Calculated properties

aqueous conversion of [WO2(C4H3O5)(OH)]²⁻ (distorted octahedral, singlet, ligand bound by 1 alcohol O and 2 carboxyl O) to [WO2(C4H3O5)(OH)(H2O)]²⁻ (octahedral, singlet, ligand bound by 1 alcohol O and 1 carboxyl O), balanced by liquid water; ligand, in any protonation state: L-malate by LC-ωPBE-D3(BJ)/SMD//B3LYP-D4 with no outer waters (remark: not checked against measurements) → standard Gibbs energy difference (products − reactants) at 25 °C 23.4 kJ/mol
aqueous conversion of [Pd(C2H3O2)2(H2O)2] (square planar, singlet, ligand bound by 2 carboxyl O) to [Pd(C2H3O2)2(H2O)] (square planar, singlet, ligand bound by 3 carboxyl O), balanced by liquid water; ligand, in any protonation state: acetate by LC-ωPBE-D3(BJ)/SMD//B3LYP-D4 with no outer waters (remark: not checked against measurements) → standard Gibbs energy difference (products − reactants) at 25 °C 14.8 kJ/mol
aqueous conversion of [Hf(C6H4O2)(H2O)6]²⁺ (dodecahedral, singlet, ligand bound by 2 phenolic O) to [Hf(C6H5O2)(OH)(H2O)5]²⁺ (dodecahedral, singlet, ligand bound by 1 phenolic O and 1 phenolic OH, protonated at coordinated phenolic O), balanced by liquid water; ligand, in any protonation state: catecholate by ωB97M-V/SMD//B3LYP-D4 with no outer waters (remark: not checked against measurements) → standard Gibbs energy difference (products − reactants) at 25 °C 9.6 kJ/mol
aqueous conversion of [Cu(C2H4NO2)3]⁻ (distorted square pyramidal, doublet, ligand bound by 3 amine N and 2 carboxyl O) to [Cu(C2H4NO2)3(H2O)]⁻ (square pyramidal, doublet, ligand bound by 3 amine N and 1 carboxyl O), balanced by liquid water; ligand, in any protonation state: glycinate by r²SCAN-D4/SMD//B3LYP-D4 with no outer waters (remark: not checked against measurements) → standard Gibbs energy difference (products − reactants) at 25 °C 15.8 kJ/mol
the aqueous conversion of [Sc(C3H2O4)2(H2O)2]⁻ (octahedral, singlet, ligand bound by 4 carboxyl O) to [Sc(C3H2O4)2(H2O)3]⁻ (pentagonal bipyramidal, singlet, ligand bound by 4 carboxyl O), balanced by liquid water; ligand, in any protonation state: malonate by ωB97M-V/SMD//B3LYP-D4 with 12 explicit outer waters and a learned potential's vibrations (remark: not checked against measurements; unsure by about 10 kJ/mol) → standard Gibbs energy difference (products − reactants) at 25 °C 4.0 kJ/mol
aqueous conversion of [Mn(C2H7NO)(OH)(H2O)3]⁺ (octahedral, sextet, ligand bound by 1 alcohol OH and 1 amine N, protonated at coordinated alcohol O) to [Mn(C2H7NO)(OH)(H2O)4]⁺ (octahedral, sextet, ligand bound by 1 amine N, protonated at alcohol O), balanced by liquid water; ligand, in any protonation state: ethanolamine by ωB97M-V/SMD//B3LYP-D4 with no outer waters (remark: not checked against measurements) → standard Gibbs energy difference (products − reactants) at 25 °C 3.2 kJ/mol
aqueous conversion of [Sn(H3SiO4)(OH)(H2O)2] (seesaw, singlet, ligand bound by 1 O, protonated at O ×3) to [Sn(H4SiO4)(OH)2(H2O)] (seesaw, singlet, ligand bound by 1 OH, protonated at O ×3 and coordinated O), balanced by liquid water; ligand, in any protonation state: silicate by PBE0-D3(BJ)/SMD//B3LYP-D4 with no outer waters (remark: not checked against measurements) → standard Gibbs energy difference (products − reactants) at 25 °C 15.0 kJ/mol
the aqueous conversion of [Ni(C6H18N4)(H2O)2]²⁺ (octahedral, triplet, ligand bound by 4 amine N) to [Ni(C6H18N4)(H2O)]²⁺ (square pyramidal, triplet, ligand bound by 4 amine N), balanced by liquid water; ligand, in any protonation state: triethylenetetramine by PBE0-D3(BJ)/SMD//B3LYP-D4 with no outer waters (remark: not checked against measurements) → standard Gibbs energy difference (products − reactants) at 25 °C 4.7 kJ/mol
aqueous conversion of [Cd(C2H3O2)2(H2O)3] (distorted octahedral, singlet, ligand bound by 3 carboxyl O) to [Cd(C2H3O2)2(H2O)4] (octahedral, singlet, ligand bound by 2 carboxyl O), balanced by liquid water; ligand, in any protonation state: acetate by ωB97M-V/SMD//B3LYP-D4 with no outer waters (remark: not checked against measurements) → standard Gibbs energy difference (products − reactants) at 25 °C 9.0 kJ/mol
aqueous conversion of [Ba(C2H4NO2)(H2O)8]⁺ (capped square antiprismatic, singlet, ligand bound by 1 carboxyl O) to [Ba(C2H4NO2)(H2O)7]⁺ (dodecahedral, singlet, ligand bound by 1 carboxyl O), balanced by liquid water; ligand, in any protonation state: glycinate by r²SCAN-D4/SMD//B3LYP-D4 with no outer waters (remark: not checked against measurements) → standard Gibbs energy difference (products − reactants) at 25 °C 4.0 kJ/mol
aqueous conversion of [Sn(C3H4N2)2(H2O)3]²⁺ (roughly square pyramidal, singlet, ligand bound by 2 ring N, protonated at ring N ×2) to [Sn(C3H4N2)2(H2O)]²⁺ (trigonal pyramidal, singlet, ligand bound by 2 ring N, protonated at ring N ×2), balanced by liquid water; ligand, in any protonation state: pyrazole by LC-ωPBE-D3(BJ)/SMD//B3LYP-D4 with no outer waters (remark: not checked against measurements) → standard Gibbs energy difference (products − reactants) at 25 °C -6.4 kJ/mol
aqueous conversion of [Sn(H3SiO4)2(H2O)2] (seesaw, singlet, ligand bound by 2 O, protonated at O ×6) to [Sn(H3SiO4)2(H2O)] (trigonal pyramidal, singlet, ligand bound by 2 O, protonated at O ×6), balanced by liquid water; ligand, in any protonation state: silicate by PBE0-D3(BJ)/SMD//B3LYP-D4 with no outer waters (remark: not checked against measurements) → standard Gibbs energy difference (products − reactants) at 25 °C -3.5 kJ/mol
aqueous conversion of [Cu(C6H8N3O2)(H2O)4]⁺ (octahedral, doublet, ligand bound by 1 amine N and 1 ring N, protonated at ring N) to [Cu(C6H8N3O2)(H2O)3]⁺ (square pyramidal, doublet, ligand bound by 1 amine N and 1 ring N, protonated at ring N), balanced by liquid water; ligand, in any protonation state: L-histidinate by LC-ωPBE-D3(BJ)/SMD//B3LYP-D4 with no outer waters (remark: not checked against measurements) → standard Gibbs energy difference (products − reactants) at 25 °C 0.5 kJ/mol
aqueous conversion of [Y(C2H4O7P2)(H2O)4]⁻ (capped trigonal prismatic, singlet, ligand bound by 3 phosphoryl O, protonated at alcohol O) to [Y(C2H5O7P2)(OH)(H2O)5]⁻ (square antiprismatic, singlet, ligand bound by 2 phosphoryl O, protonated at alcohol O and phosphoryl O), balanced by liquid water; ligand, in any protonation state: 1-hydroxyethane-1,1-diphosphonate by ωB97M-V/SMD//B3LYP-D4 with 12 explicit outer waters and a learned potential's vibrations (remark: not checked against measurements; unsure by about 10 kJ/mol) → standard Gibbs energy difference (products − reactants) at 25 °C 13.0 kJ/mol
conversion of [Ti(NH3)(OH)4(H2O)] (OC-6, S = 0) into [Ti(NH3)(OH)4] (TBPY-5, S = 0) under aqueous conditions, balancing H2O in the liquid state by ωB97M-V/SMD//B3LYP-D4 with 12 explicit outer waters and a learned potential's vibrations (remark: not checked against measurements; unsure by about 10 kJ/mol; a structure keeps a stray imaginary mode) → standard Gibbs energy difference (products − reactants) at 25 °C 8.0 kJ/mol
aqueous conversion of [Mn(C2H5O7P2)(H2O)4]⁻ (octahedral, sextet, ligand bound by 2 phosphoryl O, protonated at alcohol O and phosphoryl O) to [Mn(C2H5O7P2)(H2O)3]⁻ (octahedral, sextet, ligand bound by 3 phosphoryl O, protonated at alcohol O and phosphoryl O), balanced by liquid water; ligand, in any protonation state: 1-hydroxyethane-1,1-diphosphonate by r²SCAN-D4/SMD//B3LYP-D4 with no outer waters (remark: not checked against measurements) → standard Gibbs energy difference (products − reactants) at 25 °C 4.8 kJ/mol
aqueous conversion of [La(C3H2O4)2(H2O)7]⁻ (tricapped trigonal prismatic, singlet, ligand bound by 2 carboxyl O) to [La(C3H2O4)2(H2O)4]⁻ (dodecahedral, singlet, ligand bound by 4 carboxyl O), balanced by liquid water; ligand, in any protonation state: malonate by ωB97M-V/SMD//B3LYP-D4 with 12 explicit outer waters and a learned potential's vibrations (remark: not checked against measurements; unsure by about 10 kJ/mol) → standard Gibbs energy difference (products − reactants) at 25 °C 24.0 kJ/mol
aqueous conversion of [Zr(C7H4O3)(H2O)6]²⁺ (square antiprismatic, singlet, ligand bound by 1 carboxyl O and 1 phenolic O) to [Zr(C7H5O3)(OH)(H2O)4]²⁺ (pentagonal bipyramidal, singlet, ligand bound by 1 carboxyl O and 1 phenolic O, protonated at carboxyl O), balanced by liquid water; ligand, in any protonation state: salicylate by LC-ωPBE-D3(BJ)/SMD//B3LYP-D4 with no outer waters (remark: not checked against measurements) → standard Gibbs energy difference (products − reactants) at 25 °C -7.4 kJ/mol
aqueous conversion of [Zn(C2H6O7P2)(H2O)4] (octahedral, singlet, ligand bound by 2 phosphoryl O, protonated at alcohol O and phosphoryl O ×2) to [Zn(C2H6O7P2)(H2O)4] (trigonal bipyramidal, singlet, ligand bound by 1 phosphoryl O, protonated at alcohol O and phosphoryl O ×2), ligand, in any protonation state: 1-hydroxyethane-1,1-diphosphonate by ωB97M-V/SMD//B3LYP-D4 with 12 explicit outer waters and a learned potential's vibrations (remark: not checked against measurements; unsure by about 10 kJ/mol) → standard Gibbs energy difference (products − reactants) at 25 °C 15.0 kJ/mol
aqueous conversion of [Sc(C4H3O6)(H2O)4] (capped octahedral, singlet, ligand bound by 1 alcohol O and 2 carboxyl O, protonated at alcohol O) to [Sc(C4H3O6)(H2O)4] (capped trigonal prismatic, singlet, ligand bound by 1 alcohol O and 2 carboxyl O, protonated at alcohol O), ligand, in any protonation state: L-tartrate by ωB97M-V/SMD//B3LYP-D4 with 12 explicit outer waters and a learned potential's vibrations (remark: not checked against measurements; unsure by about 10 kJ/mol) → standard Gibbs energy difference (products − reactants) at 25 °C 6.0 kJ/mol
the aqueous conversion of [Y(C6H4O2)2(H2O)4]⁻ (square antiprismatic, singlet, ligand bound by 4 phenolic O) to [Y(C6H4O2)2(H2O)5]⁻ (dodecahedral, singlet, ligand bound by 3 phenolic O), balanced by liquid water; ligand, in any protonation state: catecholate by ωB97M-V/SMD//B3LYP-D4 with no outer waters (remark: not checked against measurements) → standard Gibbs energy difference (products − reactants) at 25 °C 18.3 kJ/mol
aqueous conversion of [Ru(H2PO4)2(OH)(H2O)3] (octahedral, doublet, ligand bound by 2 phosphoryl O, protonated at phosphoryl O ×4) to [Ru(HPO4)(H2PO4)(H2O)4] (octahedral, doublet, ligand bound by 2 phosphoryl O, protonated at phosphoryl O ×3), balanced by liquid water; ligand, in any protonation state: phosphate by ωB97M-V/SMD//B3LYP-D4 with 12 explicit outer waters and a learned potential's vibrations (remark: not checked against measurements; unsure by about 10 kJ/mol) → standard Gibbs energy difference (products − reactants) at 25 °C 3.0 kJ/mol
the aqueous conversion of [Hg(C10H12N2O8)(H2O)]²⁻ (distorted capped trigonal prismatic, singlet, ligand bound by 2 amine N and 4 carboxyl O) to [Hg(C10H12N2O8)]²⁻ (octahedral, singlet, ligand bound by 2 amine N and 4 carboxyl O), balanced by liquid water; ligand, in any protonation state: ethylenediaminetetraacetate by r²SCAN-D4/SMD//B3LYP-D4 with no outer waters (remark: not checked against measurements) → standard Gibbs energy difference (products − reactants) at 25 °C 3.4 kJ/mol
aqueous conversion of [Sc(C6H5O2)(H2O)6]²⁺ (pentagonal bipyramidal, singlet, ligand bound by 1 phenolic O, protonated at phenolic O) to [Sc(C6H5O2)(H2O)7]²⁺ (dodecahedral, singlet, ligand bound by 1 phenolic O, protonated at phenolic O), balanced by liquid water; ligand, in any protonation state: catecholate by ωB97M-V/SMD//B3LYP-D4 with no outer waters (remark: not checked against measurements) → standard Gibbs energy difference (products − reactants) at 25 °C 8.8 kJ/mol